Within r²SCAN+rVV10, AlN(10-10), with one NH2 on each top Al and one H on each top N, after replacing 6.5 NH2 per nm² by Cl (0.93 nm² surface cell) is found to have an average Bader charge on added Cl atoms coordinated to 1 Al of -0.82 e and a d_Cl-Al (avg.), added Cl bound to 1 Al of 2.114 Å.
The reaction Mo(CO)6 → Mo(CO)5* + CO* at a full inhibitor layer of benzenethiol (bound by PhSH → C6H5* + S* + ½ H2; 2.0 per nm²) on bare Mo(110) (1.54 nm² cell, gas at 10 Pa) was studied in transition-state theory on rev-vdW-DF2//r²SCAN+rVV10 (remark: not checked against measurements; the product can fall back, so it assumes a further step that takes 1 s; with estimated vibrations), where its log10 of the net turnover frequency in s⁻¹ at 150 °C, neglecting competing reactions equals -5.3, its log10 of the net turnover frequency in s⁻¹ at 250 °C, neglecting competing reactions equals -5.1 and its log10 of the net turnover frequency in s⁻¹ at 350 °C, neglecting competing reactions equals -6.1.
HF on the bare (001) surface of anatase TiO2 (coverage 0.78 per nm², reacted: split into F (on Ti) and H (on O), 1 F-H bond opened) was studied in HSE06-D3//r²SCAN+rVV10 (remark: not checked against measurements; the real surface's reconstruction is left out), where its reactive adsorption energy from the gas (negative if exothermic) equals -2.69 eV.
The initial uptake of Si2H6 with no inhibitor on bare Si(100), with buckled dimers (p(2×2)) versus dried amorphous SiO2, with strained, exposed Si and 1.4 free OH per nm² (partial pressure of the precursor: 10 Pa) was studied in transition-state theory on rev-vdW-DF2//r²SCAN+rVV10 (no better than guessing on published processes) (remark: this method missed its lab check on sticking probabilities; first steps on ideal surfaces, not a film's selectivity; one patch of a glass that a learned potential made; the limits are for a further step that takes 1 s or no time; the slab has a lower form; this approach missed its lab check on selectivity; uptake on dried SiO2 may be too low), where its decadic logarithm of the uptake rate on bare Si normalized to that on dried SiO2 (lower limit, 400 °C) equals 3.0, its decadic logarithm of the uptake rate on bare Si normalized to that on dried SiO2 (lower limit, 500 °C) equals 1.4, its decadic logarithm of the uptake rate on bare Si normalized to that on dried SiO2 (lower limit, 600 °C) equals 1.4, its upper bound on log10 of the uptake rate ratio of bare Si to dried SiO2 at 400 °C equals 4.3, its upper bound on log10 of the uptake rate ratio of bare Si to dried SiO2 at 500 °C equals 6.0 and its upper bound on log10 of the uptake rate ratio of bare Si to dried SiO2 at 600 °C equals 6.7.